{"formula": "GaN", "case": "B-F pair (BGa–FN), charge +1, spin 1/2, about C1 symmetry, nucleus: N with 4 Ga at 1.94 to 1.96 Å, 1.96 Å from the atom with the most spin", "xc": "hybrid DFT (HSE06)", "remark": "this charge is never the stable one", "isotropic ¹⁴N hyperfine coupling a [MHz]": 23.5, "axial ¹⁴N hyperfine coupling b (A∥ = a + 2b) [MHz]": 2.17, "quadrupole coupling eQVzz/h of ¹⁴N [MHz]": 0.27, "field-gradient asymmetry η": 0.06, "net spin on the atom (in its Voronoi cell) [electrons]": 0.050, "net s spin on the atom (in its PAW sphere) [electrons]": 0.008}
{"formula": "wurtzite AlN", "sg": "P63mc", "case": "Y on Al's site next to a vacancy of Al, charge -2, spin 1/2, about Cs symmetry, nucleus: N with 3 Al at 1.81 to 2.06 Å and 1 Y at 2.17 Å, 2.91 Å from the atom with the most spin", "xc": "DD-PBE0 on HSE06 geometries", "isotropic ¹⁴N hyperfine coupling a [MHz]": 6.41, "axial ¹⁴N hyperfine coupling b (A∥ = a + 2b) [MHz]": 2.50, "quadrupole coupling eQVzz/h of ¹⁴N [MHz]": -1.08, "net spin on the atom (in its Voronoi cell) [electrons]": 0.047}
{"formula": "h-BN", "case": "C-O pair (CN–ON), at the measured lattice, charge +1, spin 1/2, about Cs symmetry, nucleus: N with 3 B at 1.40 to 1.48 Å, 2.53 Å from the atom with the most spin", "xc": "DD-PBE0 on HSE06 geometries", "isotropic ¹⁴N hyperfine coupling a [MHz]": 1.51, "axial ¹⁴N hyperfine coupling b (A∥ = a + 2b) [MHz]": 2.50, "quadrupole coupling eQVzz/h of ¹⁴N [MHz]": -0.41, "net spin on the atom (in its Voronoi cell) [electrons]": 0.046}